First-principles data

formula & space group & system & method & remark & result \\
\hline
C$_{6}$H$_{14}$N$_{2}$O$_{10}$ & No. 2 & - & HSE06+D3(BJ) & - & enthalpy of formation -0.6 eV per atom \\
Pt$_{9}$RuW$_{2}$ & No. 123 & - & DFT-HSE06 & without LO-TO splitting & top zone-centre optical mode 185 cm⁻¹ \\
monoclinic Ni$_{3}$Ta & - & - & vdW-DF & - & near-Fermi-level density of states (DOS, window half-width ≈ 0.4 eV) 0.516 states/eV per atom \\
CMn2 & C2/m, no. 12 & spins up-down-up-down & DFT-r2SCAN & doubtful & volume per atom 11 Å3/atom \\
Al$_{3}$Ni$_{5}$ & No. 65 & - & DFT-HSE06 & - & near-Fermi-level density of states (DOS, window half-width ≈ 0.2 eV) 0.291 states/eV per atom \\
Al$_{10}$NiCo$_{3}$Ti$_{2}$ & No. 38 & +0.8% uniaxial strain along [010] & r²SCAN+rVV10 & - & near-Fermi-level density of states (DOS, window half-width ≈ 0.4 eV) 0.424 states/eV per atom \\
MgLi$_{2}$GeTe$_{4}$ & No. 82 & - & BEEF-vdW & - & volume per atom 32 Å3/atom \\
NaClF & No. 139 & - & r²SCAN-L & - & calculated E$_{g}$ (direct) 2.222 eV \\
AlMn$_{3}$Te$_{6}$ & No. 6 & at 3 GPa & DFT-PBEsol & - & near-Fermi-level density of states (DOS, window half-width ≈ 0.2 eV) 0.504 states/eV per atom; largest on-site spin moment 3.344 μ_B \\
PbCo$_{4}$Sc$_{5}$ & No. 123 & - & DFT-PBEsol & - & lowest optical-branch frequency at the BZ center (negative for an imaginary mode) 39.08 cm⁻¹ \\
As$_{4}$Te$_{3}$ & No. 166 & - & PET-OMAD-S (machine-learned potential) & - & volume per atom 25 Å3/atom \\
C8H4As2 & P21/c & at 4 GPa & HSE06+D3 & - & maximum first-shell H–neighbour separation r$_{max}$ 1.081 angstrom; relative volume variation -24.71 % \\
PdPtAuZn & I4/mmm & - & r²SCAN+SOC & - & calculated band gap 0.0 eV \\
AgCuSi$_{4}$As$_{6}$ & No. 8 & - & DFT-r2SCAN & - & calculated band gap 0.0 eV \\
Sr2Cu2Al & R-3m & +1.2% biaxial strain in the (0001) plane & DFT-HSE06 & - & near-Fermi-level density of states (DOS, window half-width ≈ 0.2 eV) 0.518 states/eV per atom \\
TiGeO$_{4}$ & No. 12 & - & WC & - & calculated band gap 2.5 eV \\
AlWO$_{4}$ & No. 12 & +3% biaxial strain in the (100) plane, other dimensions held & DFT-r2SCAN & doubtful & hole eff. mass (directional harmonic avg.) 7.178 m₀ \\
BaZnCdGa2 & Imm2 & - & DFT-r2SCAN & - & enthalpy of formation -0.4 eV per atom \\
GaNi$_{3}$Co$_{4}$ & No. 139 & -0.5% biaxial strain in the (001) plane & DFT-PBEsol & - & magnetic moment per atom 0.9 μB per atom \\
Au$_{2}$U & No. 65 & - & WC & - & calculated band gap 0.0 eV \\
RbCl$_{2}$ & No. 139 & +3% biaxial strain in the (110) plane, other dimensions held & DFT-PBEsol & - & electron effective mass 1.26 m₀ \\
Pd$_{2}$PtCo & No. 47 & - & DFT-PBEsol & - & incompressibility 227 GPa \\
SrPd2CdAl & I-4m2 & - & TM & - & volume per atom 21 Å3/atom \\
ordered Ga$_{0.4}$Al$_{0.6}$N & No. 44 & +2.25% shear strain between [001] and [100] & DFT-PBEsol & - & strain energy E$_{s}$ 2.850 meV per atom; tangential stress 3.750 GPa \\